Within r2SCAN meta-GGA, Br3KYb [Pm-3m] ((111) in-plane biaxial strain of +1.5%, no out-of-plane cell relaxation) (remark: 4f levels left out) is found to have a calculated direct band gap of 4.858 eV.